DFT results

Q: What does r2SCAN give for CuMg14AlO16 (space group P4/mmm) (at 300 K)?
A: The frequency below which phonons contribute 50% of κ$_L$ is 69 cm⁻¹ and the frequency below which phonons contribute 90% of κ$_L$ is 325 cm⁻¹.

Task: estimate the r2SCAN result for Zn$_2$(TeO$_3$)F$_2$ (space group #62) (temperature: 300 K).
Answer: frequency below which phonons contribute 50% of κ$_L$ 51 cm⁻¹ and frequency below which phonons contribute 90% of κ$_L$ 178 cm⁻¹

Task: estimate the r2SCAN result for YGeF$_7$ (space group #4) (temperature: 300 K).
Answer: frequency below which phonons contribute 50% of κ$_L$ 72 cm⁻¹ and frequency below which phonons contribute 90% of κ$_L$ 300 cm⁻¹

Task: estimate the r2SCAN+U result for Ni$_2$VO$_3$(PO$_4$) (space group #8) (temperature: 600 K).
Answer: frequency below which phonons contribute 50% of κ$_L$ 75 cm⁻¹ and frequency below which phonons contribute 90% of κ$_L$ 281 cm⁻¹

Task: estimate the r2SCAN+rVV10 result for Cs$_2$La$_2$PaSe$_6$ (space group #12) (temperature: 300 K).
Answer: frequency below which phonons contribute 50% of κ$_L$ 33 cm⁻¹ and frequency below which phonons contribute 90% of κ$_L$ 91 cm⁻¹

Q: What does r2SCAN+rVV10 give for orthorhombic CuGeO$_3$ (space group #51) (temperature: 300 K)?
A: The frequency below which phonons contribute 50% of κ$_L$ is 103 cm⁻¹ and the frequency below which phonons contribute 90% of κ$_L$ is 244 cm⁻¹.

Task: estimate the r2SCAN result for ZrSi$_2$O$_6$ (space group #15) (temperature: 300 K).
Answer: frequency below which phonons contribute 50% of κ$_L$ 74 cm⁻¹ and frequency below which phonons contribute 90% of κ$_L$ 269 cm⁻¹

Task: estimate the r2SCAN+rVV10 result for orthorhombic antiperovskite Ba$_3$GeO (temperature: 300 K).
Answer: frequency below which phonons contribute 50% of κ$_L$ 33 cm⁻¹ and frequency below which phonons contribute 90% of κ$_L$ 211 cm⁻¹

Q: What does r2SCAN give for SrCaF$_4$ (space group #166) (temperature: 300 K)?
A: The frequency below which phonons contribute 50% of κ$_L$ is 76 cm⁻¹ and the frequency below which phonons contribute 90% of κ$_L$ is 244 cm⁻¹.

Q: What does r2SCAN give for Pr(SO$_4$)(OH) (space group #14) (temperature: 300 K)?
A: The frequency below which phonons contribute 50% of κ$_L$ is 53 cm⁻¹ and the frequency below which phonons contribute 90% of κ$_L$ is 162 cm⁻¹.

Task: estimate the r2SCAN+U result for CuMn2(PO4)2 (space group P-1) (at 300 K).
Answer: frequency below which phonons contribute 50% of κ$_L$ 63 cm⁻¹ and frequency below which phonons contribute 90% of κ$_L$ 163 cm⁻¹

Q: What does r2SCAN give for Nb2Co7 (space group Fmmm) (at 300 K)?
A: The frequency below which phonons contribute 50% of κ$_L$ is 95 cm⁻¹ and the frequency below which phonons contribute 90% of κ$_L$ is 208 cm⁻¹.

Q: What does r2SCAN give for AlTaO4 (space group P21/c) (at 300 K)?
A: The frequency below which phonons contribute 50% of κ$_L$ is 86 cm⁻¹ and the frequency below which phonons contribute 90% of κ$_L$ is 238 cm⁻¹.

Q: What does r2SCAN give for rutile GeO2 (space group P42/mnm) (at 600 K)?
A: The frequency below which phonons contribute 50% of κ$_L$ is 143 cm⁻¹ and the frequency below which phonons contribute 90% of κ$_L$ is 353 cm⁻¹.

Q: What does r2SCAN+rVV10 give for KTlHgSnTe$_4$ (space group #23) (temperature: 300 K)?
A: The frequency below which phonons contribute 50% of κ$_L$ is 20 cm⁻¹ and the frequency below which phonons contribute 90% of κ$_L$ is 62 cm⁻¹.

Task: estimate the r2SCAN result for Mg$_3$SbN (space group #221) (temperature: 300 K).
Answer: frequency below which phonons contribute 50% of κ$_L$ 86 cm⁻¹ and frequency below which phonons contribute 90% of κ$_L$ 270 cm⁻¹